* α-cristobalite SiO2(101) with 4.9 single silanols per nm², band of the C-H stretch of CH bonded to two C and Hf (5 modes per cell) at the reacting site after the step O-Hf(C5H5)(NMe2)(OH)* + H2O → O-Hf(C5H5)(OH)2* + HNMe2 (earlier: HfCp(NMe2)3 binds at O-H and loses NMe2 as HNMe2, then H2O replaces the grafted group's NMe2 with OH, releasing HNMe2), 1.6 nm² cell: PBEsol (remark: not checked against measurements; the product may have lower forms) infrared intensity per cell for polarization perpendicular to the surface 0.5 km/mol
* amorphous InGaZnO4 surface carrying 6.9 × 10¹⁴ OH/cm², band of the rock of CH3 bonded to Al (the higher in wavenumber of 2 such; 2 modes per cell) at the reacting site before the step O-H* + O-AlMe2* → (O)2AlMe* + CH4 (earlier: AlMe3 monomer binds at O-H and loses Me as CH4), A_cell = 1.2 nm²: PBEsol (remark: not checked against measurements; one small patch, and a learned potential made the glass; rough, from few k-points) infrared band strength per cell, summed over the two in-plane axes 210 km/mol
* (2×1)-reconstructed Si(100) surface with each dimer atom capped by a single H, band of the wag of CH2 bonded to C and N (mixed with the umbrella of CH3 bonded to C; 5 modes per cell) at the reacting site after the step Si-H* + Hf(NEt2)4 → Si-Hf(NEt2)3* + HNEt2, A_cell = 1.2 nm²: r²SCAN+rVV10 (remark: not checked against measurements; the product may have lower forms) infrared intensity per cell for polarization perpendicular to the surface 4.8 km/mol
* hydroxylated m-HfO2(-111) (2.3 terminal OH and 2.3 μ-OH per nm²), band of the Hf-O stretch of OH bonded to Hf (one mode per cell) at the reacting site before the step O-H* + Si2Cl6 → O-Si(SiCl3)Cl2* + HCl (SiCl3 = trichlorosilyl), A_cell = 1.3 nm²: rev-vdW-DF2 (remark: not checked against measurements; less sure, as it couples to atoms that were held) infrared intensity per cell for polarization perpendicular to the surface 25 km/mol
* bare beta-Si3N4 (0001), band of the rock of CH3 bonded to C (mixed with the rock of CH2 bonded to C and N; the 3rd highest in wavenumber of 3 such; one mode per cell) at the reacting site after the step Hf(NEtMe)4 → Hf(NEtMe)3* + NEtMe*, A_cell = 1.5 nm²: r²SCAN+rVV10 (remark: not checked against measurements; the product may have lower forms) infrared intensity per cell for polarization perpendicular to the surface 0.0 km/mol
* pristine Ru(0001), band of the Ru-F stretch of F bonded to Ru and W (mixed with the skeletal bend at W bonded to five F and three Ru; one mode per cell) at the reacting site before the step WF5* → WF4* + F* (earlier: WF6 dissociates at its bond to F), A_cell = 1.0 nm²: rev-vdW-DF2 (remark: not checked against measurements) infrared intensity per cell for polarization perpendicular to the surface 13 km/mol
* bare Ir(111), band of the twist of CH2 bonded to two C (mixed with the wag of CH2 bonded to C and Ir; the higher in wavenumber of 2 such; one mode per cell) at the reacting site after the step Ru(EtCp)2 → C14H17Ru* + H* (Ru(EtCp)2 dissociates at a C-H bond of an ethyl's CH3), 1.0 nm² cell: PBEsol (remark: not checked against measurements; the product may have lower forms) infrared intensity per cell for polarization perpendicular to the surface 0.3 km/mol